Computed values

We ran optB88-vdW on rev-vdW-DF2 geometries on an ordered monolayer of the carboxylic acid C19H38O2 (R-COOH → RCOO* + H*, R = octadecyl, H* on a surface anion) on clean α-Al2O3(0001) surface (areal density 2.56 nm⁻², 1-molecule supercell) (remark: not checked against measurements; a surface atom has sunk, which raises the work function, and another form may be as low) and found that its ΔE_rxn per molecule (vs uncoated surface + gas, negative if favourable) is -4.06 eV. We ran transition-state theory on HSE06-D3(BJ)//r2SCAN+rVV10 with a CCSD(T) cluster correction on the reaction H* + H* → H2(g) (recombinative desorption) at two bonded surface atoms (Ge-H and Sn-H) on H-covered Ge(110) (1.36 nm² cell) (remark: r2SCAN+rVV10 missed its lab check on barriers; a higher saddle may lie on the way; the surface rearranged as it relaxed) and found that its log10[k(300 °C)/s⁻¹] is -4.6, its log10[k(400 °C)/s⁻¹] is -1.9 and its log10[k(500 °C)/s⁻¹] is 0.2. When the tungsten-vacancy pair (W_In–Vac_In) in InGaZnO4 in P2/m, No. 10 (Ga and Zn ordered in rows, charge +2, spin 1, on the In site with 6 O at a mean 2.19 Å and the In site with 6 O at a mean 2.19 Å, about C2 symmetry, nucleus: W with 6 O at 1.80 to 2.07 Å, part of the defect, 5.2 Å from the atom with the most spin) is calculated with DD-PBE0 on HSE06 geometries (remark: transition-metal guests' couplings missed their lab check; the PAW potential made test molecules' isotropic parts too large; the isotropic part lacks core polarization), the isotropic hyperfine parameter a for ¹⁸³W is 0.00 MHz. When a pair of neutral P and Cu atoms in vacuum (lowest state found, referenced to the free atoms) is calculated with scalar-relativistic ωB97M-V (remark: not checked against measurements), the two-body interaction energy at 0.2 Å separation is 8292.0 eV, the two-body interaction energy at 0.25 Å separation is 5197.8 eV, the two-body interaction energy at 0.3 Å separation is 3397.1 eV, the two-body interaction energy at 0.35 Å separation is 2289.2 eV, the two-body interaction energy at 0.4 Å separation is 1585.7 eV and the two-body interaction energy at 0.45 Å separation is 1135.0 eV. We ran r2SCAN+rVV10 on one H2O molecule in AlN glass (static geometry at the minimum-energy site of one simulation cell, centre 2.48 Å from the closest atom of the guest-free glass, closest contact H···N = 1.62 Å) (remark: a learned potential made the glass; bonds of the glass change; for the intact gas, which may also react with the glass) and found that its highest harmonic frequency of the guest (host atoms fixed) is 2970 1/cm, its 2nd highest harmonic eigenfrequency of the guest with the glass immobilised is 2460 1/cm, its ω_harm of the guest (3rd highest mode, fixed host) is 1590 1/cm, its 4th largest harmonic wavenumber of the guest species with the host immobilized is 1070 1/cm, its 5th largest harmonic wavenumber of the guest species with the host immobilized is 920 1/cm and its 6th largest harmonic wavenumber of the guest species with the host immobilized is 780 1/cm. We ran PBEsol on perovskite BaTiO3 with 1 Ti for Ba and 1 Ba vacancy in 8 formula units (lowest arrangement found, stress-free, space group Pm, pseudocubic axes a ≤ b ≤ c, single domain at 0 K and fixed strain) (remark: the same calculation in r2SCAN+rVV10 missed its lab check; the cell is polar, so this may be a frozen ferroelectric's response) and found that its mean zero-frequency dielectric permittivity ε(0) is 49.4, its εa(0) is 88.1, its static permittivity in the b direction is 44.8 and its static dielectric tensor component εcc is 15.4. We ran PBE0-D3(BJ)//ωB97X-D3(BJ) on gaseous c-C4F8 (name: octafluorocyclobutane) (remark: this method's mean absolute error is over its lab check's limit) and found that its adiabatic electron affinity EA_ad is 0.77 eV. When AlF2 adsorbed on Mo(321) is calculated with rev-vdW-DF2 (remark: this method missed its lab check), the reaction energy of formation from solid aluminum, gaseous HF and gaseous H2 is -4.62 eV. When tricarbonyl(trimethylenemethane)ruthenium adsorbed on a full inhibitor layer of tris(dimethylamino)(methyl)silane (bound by SiMe(NMe2)3 + H* → SiC5H15N2* + C2H7N; 1.4 per nm²) on amorphous SiO2 with 4.1 OH per nm² (1.45 nm² cell) is calculated with transition-state theory on rev-vdW-DF2//r2SCAN+rVV10 (remark: not checked against measurements; one patch of a glass that a learned potential made; the slab has a lower form; with estimated vibrations), the Arrhenius E_des for intact molecular desorption at 250 °C is 0.48 eV, the base-10 logarithm of the rate constant for desorption of the intact molecule in s⁻¹ at 150 °C is 11.8 and the base-10 logarithm of the rate constant for desorption of the intact molecule in s⁻¹ at 250 °C is 12.9. We ran a mean-field microkinetic model on rev-vdW-DF2 (worse than guessing on published processes) on thermally activated (plasma-free) ALD of Al3Ta on Al3Ta(110) with Al termination, exposures in the order Ta(CH3O)5, Al(CH3)3, H2 (doses: 10 Pa for 2 s then 100 Pa for 10 s then 100 Pa for 10 s, with 5 s purges) (remark: this model missed its lab check; the model has no sink for the precursor's carbon, so any that stays limits growth; saturation is unsure, as dense layers rebuild the surface; the cycles deposit an excess of the co-reactant's metal, with solid Al2O3 favoured; the co-reactant alone keeps depositing its own metal) and found that its net Al loading per cycle at T = 400 °C is 3.6 atoms/nm² and its net Ta loading per cycle at T = 400 °C is 0.00 atoms/nm². When the gas-phase reaction Ru(cyclo[CHCHCHCHN])(EtCp) + Si(OH)4 → Ru(OSi(OH)3)(EtCp) + cyclo[CHCHCHCHNH] (second reactant: a molecular model of a silanol, in a model with no Si-H; surface modeled: silica) is calculated with PBE0-D3(BJ)//ωB97X-D3(BJ) (remark: not checked against measurements; the new group bends back onto the metal, which a surface may not allow), the ΔH_rxn at 298 K is 130.6 kJ/mol. When gaseous AuCl2 (name: gold dichloride) is calculated with ωB97M-V//ωB97X-D3(BJ), the energy change of the anion on relaxation from the neutral geometry is -0.14 eV. We ran r2SCAN+rVV10 on Pca2₁ ZrO2 ((101) film, biaxial in-plane strain of +1%) and found that its Z*(Zr), mean is 5.38 e and its Z*(O), mean is -2.69 e. We ran r2SCAN+rVV10 on a surface Co atom (bonded to 9 Co, and to N of the adsorbate; 0.2 Å above the adsorbate-free surface's top heavy atom; one of 2 alike) beside the adsorbed product of the step SiMe3* → SiMe2* + Me* (earlier: SiMe3(NMe2) dissociates at its bond to NMe2) on bare Co(0001) surface (surface coverage 1.19 nm⁻²) (remark: the product may have lower forms) and found that its min. Co-Co bond distance is 2.45 Å, its length of the longest cobalt–cobalt bond is 2.56 Å and its surface–adsorbate Co–N bond length is 2.02 Å. We ran r2SCAN+rVV10//rev-vdW-DF2 on the reaction ScCp2Cl(g) + 2 [Al(N(CH3)2)3]2(g) → Al3Sc(s) + AlCl(g) + 12 CH3NCH2(g) + 5 C2H2(g) + 6 H2(g) (remark: this method missed its lab check, putting depositions too far uphill) and found that its ΔEel for the reaction is 37.72 eV, its reaction Gibbs energy at 200 °C with all gaseous species at partial pressures of 1 bar is 19.02 eV, its reaction Gibbs energy at 300 °C with all gaseous species at partial pressures of 1 bar is 15.70 eV and its reaction Gibbs energy at 400 °C with all gaseous species at partial pressures of 1 bar is 12.37 eV. When an O atom (bonded to 1 In and 2 Ga; 2.74 Å from the defect) at interstitial H (charge -1; as H on metal; nearest metals Ga at 1.5 Å, Ga at 2.1 Å, In at 2.8 Å, Ga at 2.8 Å and In at 2.9 Å) in a-In-Ga-O (cation ratio In:Ga = 1:2) is calculated with r2SCAN (remark: such values missed their lab check; a learned potential made the glass; usually not the lowest form at this charge), the ¹⁷O C_Q is 5.94 MHz and the EFG asymmetry parameter η is 0.40. When the reaction Hf(NMe2)4 → C8H23HfN4* + H* (by C-H scission; Hf(NMe2)4 = tetrakis(dimethylamido)hafnium) at a full inhibitor layer of butanethiol (bound by BuSH → C4H9S* + ½ H2; 5.6 per nm²), less one molecule per cell, on pristine Cu(110) (lateral cell area: 1.08 nm²) is calculated with r2SCAN+rVV10 (remark: the inhibitors move aside, over an unknown barrier), the reacting C···H separation at the transition state is 1.99 Å, the reacting H···Cu separation at the transition state is 1.68 Å and the reacting C···Cu separation at the transition state is 3.39 Å. We ran B2GP-PLYP-D3(BJ)//ωB97X-D3(BJ) on the gas-phase EI fragmentation AuF3 + e⁻ → [AuF2]⁺ + F + 2e⁻ (remark: not checked against measurements) and found that its thermodynamic threshold energy at 0 K is 13.77 eV. We ran HSE06 on r2SCAN geometries on an O atom (bonded to 2 In and 2 Ga; 3.63 Å from the defect) at interstitial H (charge +1; as a hydroxyl; nearest metals Ga at 2.4 Å, Ga at 2.5 Å, In at 2.5 Å, In at 2.6 Å and Ga at 3.1 Å) in amorphous In-Ga oxide (In:Ga = 1:1) (remark: such values missed their lab check; a learned potential made the glass) and found that its ¹⁷O C_Q is 1.47 MHz. When a Zn atom (bonded to 4 O; 3.38 Å from the defect) at interstitial H (charge +1; as a hydroxyl; nearest metals Ga at 2.4 Å, Zn at 2.5 Å, Zn at 2.6 Å, Zn at 3.1 Å and Ga at 3.2 Å) in amorphous In-Ga-Zn oxide (In:Ga:Zn = 5:1:3) is calculated with r2SCAN (remark: not checked against measurements; a learned potential made the glass; includes a lasting rearrangement of the glass; without the cell's charged background, about 0.2 eV higher per unit of positive charge; with the core hole its sign may differ), the initial-state Zn 1s core-level binding energy shift relative to the Zn average in the defect-free film is 0.19 eV and the Zn 1s BE shift (initial state only, same atom, defective minus pristine) is -0.05 eV. When the product complex of the gas-phase protolysis Mo(CH2CHCH2)Cp(CO)2 + HCl → Mo(CH2CHCH2)Cl(CO)2 + CpH (spin-zero state) is calculated with ωB97X-D3(BJ), the entropy change from the isolated reactants at 298 K and 1 bar is -150.0 J/(mol K) and the sum of Hirshfeld charges on the atoms of the first reactant is 0.30 e. When cyclo[CH2CH2CH2CH2CH] on Si-terminated tetragonal MoSi2(112) is calculated with rev-vdW-DF2, the minimum adsorbate–surface C–Si distance is 1.91 Å and the longest C-C bond length in the adsorbate is 1.56 Å. We ran rev-vdW-DF2 on the surface reaction SiClN(C(CH3)(NCH3))(CH3)(ads) → Me-amd(ads) + SiCl(ads) on CoSi2(111) (Si termination) (Me-amd: N,N'-dimethylacetamidinate) and found that its N-Si bond length in the transition state (breaking bond) is 2.83 Å, its imaginary frequency of the transition state (magnitude, rigid slab) is 8 1/cm, its net Bader charge on the adsorbate in the activated complex is -0.57 e and its ZPE correction to the forward barrier is -0.03 eV. We ran HSE06 on ruthenium on the molybdenum site in molybdenite (MoS2) in P6_3/mmc, No. 194 and found that its r_min(Ru–S), charge state q = -1 is 2.31 Å and its displacement of Ru from the lattice site in charge state -1 is 0.29 Å. When the gas-phase reaction In(NiPr2)3 → In(NiPr2)2 + NiPr2 is calculated with a collision-limit estimate on r2SCAN-D4//PBE0-D3(BJ) (remark: not checked against measurements), the upper limit of log10 k∞ (k∞ in s⁻¹) at 200 °C is 1.4, the upper limit of log10 k∞ (k∞ in s⁻¹) at 300 °C is 4.9 and the upper limit of log10 k∞ (k∞ in s⁻¹) at 400 °C is 7.3. When the reaction Ru(EtCp)2 → C14H17Ru* + H* (by C-H scission; Ru(EtCp)2 = bis(ethylcyclopentadienyl)ruthenium) on model native oxide of W: a-WO3, 4.1 OH nm⁻² (lateral cell area: 1.46 nm²) is calculated with optB88-vdW//r2SCAN+rVV10 (remark: r2SCAN+rVV10 missed its lab check on barriers; a higher saddle may lie on the way; an unconfirmed saddle; one patch of a glass that a learned potential made), the activation barrier relative to the adsorbed state is 1.66 eV and the TS energy relative to separated reactants is 0.32 eV. When copper on the hafnium site in HfZrO4 in Pc, No. 7 (polar orthorhombic phase, Hf and Zr in alternate (001) planes, charge +2, spin 3/2, about C1 symmetry, nucleus: O with 1 Zr at 2.22 Å, 1 Hf at 2.25 Å and 1 O at 2.50 Å, with the most spin) is calculated with r2SCAN on HSE06 geometries (remark: a lower, rearranged state exists; in a test radical the isotropic part was over 25% off the all-electron value), the isotropic ¹⁷O HFCC is -35.2 MHz and the anisotropic ¹⁷O hyperfine coupling constant b (A∥ = a + 2b) is -41.3 MHz. We ran r2SCAN+rVV10//rev-vdW-DF2 on the reaction CHCHC* → C2H2* + C* on Ni/Si-terminated NiSi(010) (axes b < a < c) (remark: not checked against measurements) and found that its energy change of the surface reaction, each species adsorbed on its own is 0.36 eV. When a free-standing 0.43 nm diameter [100] nanowire of RhSi in Pnma (6 atoms per repeat, as Rh3Si3) is calculated with PBEsol + non-self-consistent spin-orbit coupling on rescaled r2SCAN geometries (remark: partly reconstructed from the ideal cut), the N(EF) is 0.289 states/(eV atom). When CsCl-type ScAg is calculated with r2SCAN + SOC (remark: not checked against measurements), the squared intraband plasma frequency in energy units, ħ²ω_p² is 28.5 eV². We ran rev-vdW-DF2 on atomic H adsorbed on TiN(111), with a full layer of F in the places of the next N (coverage of 1.08 nm⁻²) (remark: not checked against measurements; an idealized termination; a bond of the surface opens) and found that its E_ads (negative for stable adsorption) is -1.38 eV and its adsorption energy relative to ½ H2 is 1.05 eV. When one Cl2 molecule in amorphous Si36F8O68 representing fluorosilicate glass (SiOF) with 7 at.% F (at the bottleneck of one cell, in a ring of 11 Si and 11 O atoms, centered 1.98 Å from the nearest atom of the unperturbed glass, shortest contact Cl–F 2.76 Å) is calculated with r2SCAN on r2SCAN+rVV10 geometries (remark: not checked against measurements; the glass is a bond-switching model), the permeation energy barrier ΔE_perm (top of the easiest pathway through the glass, with the free gas as zero) is 1.56 eV and the diffusion barrier (highest point on the lowest-barrier path through the glass, relative to the lowest-energy site) is 1.58 eV.